Y6Mg5Zn (space group Cmmm) by r2SCAN -> interband part of Im ε(ω) at a photon energy of 0.5 eV 29, interband part of Im ε(ω) at a photon energy of 0.75 eV 20, interband part of Im ε(ω) at a photon energy of 1 eV 17, interband part of Im ε(ω) at a photon energy of 1.25 eV 18, interband part of Im ε(ω) at a photon energy of 1.5 eV 21, interband part of Im ε(ω) at a photon energy of 2 eV 17
MgMn2B6 (space group Immm) by r2SCAN -> maximum local spin magnetic moment μ_spin within a sphere 1.92 Bohr magnetons